Formula, Symmetry, System, Method, Remark, Result
bare (010)-oriented β-Ga2O3 surface, -, "C atom (in C5H7O2; bonded to H and 2 C) of reacted acetylacetone (enol) (split into C5H7O2 (on Ga) and H (on O)), adsorbed at an areal density of 0.73/nm²", r2SCAN ΔSCF on r2SCAN+rVV10 geometries, "not checked against measurements; the surface is metastable, as it has a lower form; other products may be lower", core-level C 1s binding-energy shift (relative to C bonded to H and 2 C in gaseous Hacac) 0.49 eV; initial-state part of the C 1s shift (relative to C bonded to H and 2 C in gaseous Hacac) 1.56 eV; final-state (screening) part of the C 1s shift (relative to C bonded to H and 2 C in gaseous Hacac) -1.07 eV
gas-phase dissociative electron attachment e⁻ + PH2Et → PH2 + C2H5⁻, -, -, CCSD(T)//ωB97X-D3(BJ), not checked against measurements, thermochemical threshold energy at 0 K 3.14 eV
*CH2C(CH)OH → *CH2C(CH)O + *H over Ru(10-11), -, -, RPBE//rev-vdW-DF2, -, activation barrier from the adsorbed reactant 0.88 eV
interstitial H in amorphous In-Ga-Zn-O with an In:Ga:Zn atomic ratio of 4:1:1, -, S5 (174-atom structural model), HISS + transition-state theory with r2SCAN prefactors, "a learned potential made the glass; the activation energy is too high, to judge by measurements", "log10 of the defect's diffusivity in cm²/s (charge +1, at 100 °C) -20.7; log10 of the defect's diffusivity in cm²/s (charge +1, at 200 °C) -17.0; log10 of the defect's diffusivity in cm²/s (charge +1, at 300 °C) -14.5; log10 of the defect's diffusivity in cm²/s (charge +1, at 400 °C) -12.7"
Ga-Zn-O in the amorphous phase (Ga:Zn at. ratio 1:2), -, "Ga atom (neighbours O at 1.86, 1.93, 1.98 and 1.99 Å; nearest metal Ga at 2.83 Å; 1.75 Å from the defect) with the most spin in its sphere at an O vacancy (charge +1; the missing O was bonded to 1 Ga and 2 Zn; nearest metals Ga at 1.8 Å, Zn at 2.1 Å, Zn at 2.3 Å, Zn at 3.2 Å and Ga at 3.4 Å)", LAK on r2SCAN geometries, not checked against measurements; a learned potential made the glass; it may ionize in a larger cell; the isotropic part lacks core polarization; this form is never the stable one in HSE06, isotropic ⁶⁹Ga hyperfine coupling 1560 MHz; principal ⁶⁹Ga hyperfine value (smallest in size) 1518 MHz; principal ⁶⁹Ga hyperfine value (middle in size) 1522 MHz; principal ⁶⁹Ga hyperfine value (largest in size) 1639 MHz
interstitial H in amorphous In-Zn oxide (In:Zn = 1:3), -, "Fermi level at the conduction band minimum, against ½H2", HSE06, "a learned potential made the glass; not checked against measurements; some of its traps are shallow in r2SCAN, and may ionise in a larger cell", "standard deviation over sites of the formation energy (charge -1) 0.38 eV; standard deviation over sites of the formation energy (charge -1, counting only the hydride at -1) 0.22 eV"
diamond cubic Si, Fd-3m, "Co on Si's site, net spin 2 μB at charge -1 and 3 μB at charge -2", r2SCAN, "one charge would lose its carrier to a band; such barriers missed their lab check, and real ones can be far lower", classical capture barrier from the configuration-coordinate curves (electron capture at charge -1) 0.09 eV; Marcus capture barrier (electron capture at charge -1) 0.09 eV; Marcus capture barrier (hole capture at charge -2) 1.42 eV
gaseous GaBr3(NCMe), -, name: (acetonitrile)tribromogallium, PBE0-D3(BJ)//ωB97X-D3(BJ), not checked against measurements, vertical ionization energy 9.34 eV; adiabatic ionization energy 8.97 eV; adiabatic electron affinity (the anion is in loosely held pieces) 1.74 eV; anion vertical detachment energy (the anion is in loosely held pieces) 3.63 eV
"In-Ga-Zn oxide (amorphous, 2:1:1 metal atomic ratio)", -, "In atom (bonded to 6 O; 3.20 Å from the defect) at interstitial H (charge -1; as a hydroxyl; nearest metals In at 2.5 Å, Zn at 2.6 Å, Ga at 2.6 Å, In at 2.6 Å and In at 3.0 Å)", LAK on r2SCAN geometries, "such values missed their lab check, which had only other elements; a learned potential made the glass; it may ionize in a larger cell; metals trap two of the electrons, and in HSE06 such forms are almost never as stable as charge +1; includes a lasting rearrangement of the glass", quadrupole coupling C_Q of ¹¹⁵In -142 MHz
single Mo atom adsorbed on clean RuO2(110), -, no reaction with the surface, r2SCAN+rVV10, this method missed its lab check; rests on an intact structure that is metastable against reacting with the surface; the slab's magnetism may be an artefact, binding energy against the free atom (positive if bound) 4.29 eV
InGaZnO4 in a low-density amorphous state at 5.53 g/cm³, -, "Ga atom (bonded to 4 O; 3.09 Å from the defect) at interstitial H (charge -1; as H on metal; nearest metals Zn at 1.7 Å, In at 1.9 Å, Ga at 3.1 Å, Ga at 3.4 Å and Zn at 3.4 Å)", r2SCAN, such values missed their lab check; a learned potential made the glass; usually not the lowest form at this charge, quadrupole coupling C_Q of ⁷¹Ga -14.6 MHz; field-gradient asymmetry η 0.58
LiBi, "P4/mmm, #123", -, r2SCAN with spin–orbit coupling, not checked against measurements, squared Drude plasma energy (along a) 62.2 eV²; squared Drude plasma energy (along c) 19.8 eV²
"AlN(10-10), with one NH2 on each top Al and one H on each top N", -, "band of the N-H stretch of hydrogen-bonded NH2 bonded to Al (one mode per cell) at the reacting site after the step N-H* + SiMe3(NMe2) → N-SiMe3* + HNMe2, 0.9 nm² cell", rev-vdW-DF2, the product may have lower forms, mean length of the stretching bonds 1.028 Å
the gas-phase dissociative ionization e⁻ + Rh(Me-amd)(cod) → Rh(Me-amd) + cod⁺ + 2 e⁻, -, "Me-amd: N,N'-dimethylacetamidinato, cod: 1,5-cyclooctadiene", B2GP-PLYP-D3(BJ)//ωB97X-D3(BJ), not checked against measurements; a ground state's spin is unsure; spin-contaminated, thermochemical threshold energy at 0 K 12.81 eV
CH2NH* dissociation to CH2* + NH* on TaSi2(10-12)-Si, -, -, rev-vdW-DF2, the surface itself rearranges, C-N distance in the transition state (breaking bond) 1.99 Å; magnitude of the transition state's imaginary frequency (rigid slab) 496 cm-1; net Bader charge on the adsorbate in the transition state -1.43 e; zero-point correction to the forward barrier -0.11 eV
beta-trisilicon tetranitride, -, "Al_i, defects of charge +3 at 1×10²⁰ cm⁻³, no scattering by free electrons or holes, mean over crystal directions", r2SCAN + T-matrix and Boltzmann transport, this method missed its lab check on dopants that give free carriers; the defect's scattering is probably a little low; this method makes the pure crystal's conductivity far too high, added thermal resistivity at 300 K 3.8 m K/kW
rutile-based superlattice of TiO2 and HfO2 layered parallel to the (101) plane, -, "1 then 1 cation planes per repeat, zero-stress cell, Pc (No. 7), axes as in ideal rutile", PBEsol on r2SCAN+rVV10 geometries, not checked against measurements, mean Born effective charge of Ti along a 5.62 e; mean Born effective charge of Ti along b 5.86 e; mean Born effective charge of Ti along c 6.38 e; mean Born effective charge of Hf along a 5.37 e; mean Born effective charge of Hf along b 5.53 e; mean Born effective charge of Hf along c 6.94 e
zinc telluride, "F-43m, #216", "intrinsic stacking fault (ISF) on (111), biaxially compressed by 2% in the plane", HSE06 on r2SCAN geometries, -, step in an electron's potential energy across the fault (going towards the cation face) -0.020 eV
amorphous Al2O3 with 7.2 OH/nm², -, "reaction Hf(OtBu)4 → Hf(OtBu)3* + OtBu* (Hf(OtBu)4 = tetrakis(tert-butoxo)hafnium), surface cell area 2.22 nm²", HSE06-D3(BJ)//r2SCAN+rVV10, r2SCAN+rVV10 missed its lab check on barriers; one patch of a glass that a learned potential made; the saddle may be that of another motion; the slab has a lower form, transition-state energy (relative to the separated reactants) -1.29 eV
Sc substituting for Al paired with O substituting for N at the 180° domain wall on (10-10) in wurtzite AlN, -, "zigzag IDB* with a defect of charge +1 per 185 Å² of wall, located at (0.333, 0.667, 0) and (-0.333, 0.333, 0) in non-polar parent coordinates", LDA on r2SCAN+rVV10 geometries, "not checked against measurements; uncorrected for its images' field, which can attract the wall", binding energy to the wall (positive if they attract) 0.237 eV; size of its energy difference between the two domains 0.000 eV
gas-phase ion-pair formation e⁻ + Ru(CO)(PMe3) → Ru(CO)⁻ + PMe3⁺ + e⁻, -, -, r2SCAN-D4//ωB97X-D3(BJ), not checked against measurements; a ground state's spin is unsure, thermochemical threshold energy at 0 K 8.25 eV
zircon-type ZrSiO4, -, "V_O, charge -1, spin 1/2, about Cs symmetry, nucleus: O with 1 Si at 1.63 Å and 2 Zr at 2.14 to 2.26 Å, 3.98 Å from the atom with the most spin, mean of 2 alike", PBEsol on HSE06 geometries, "the sign means little, as η is near 1", quadrupole coupling eQVzz/h of ¹⁷O -2.42 MHz
gaseous ZrCl4(C2H4), -, name: tetrachloro(ethylene)zirconium, ωB97M-V//ωB97X-D3(BJ), not checked against measurements, vertical ionization energy 10.83 eV; vertical electron affinity 1.20 eV; adiabatic electron affinity 2.06 eV; anion vertical detachment energy 3.30 eV
"loss of one F atom from adsorbed SiF2I to the surface, forming SiFI* and F*, on Si-terminated MoSi2(112) in the tetragonal phase", -, -, r2SCAN+rVV10//rev-vdW-DF2, "the same calculation in rev-vdW-DF2 missed its lab check; only an estimate, as no saddle converged", activation barrier from the adsorbed reactant 0.33 eV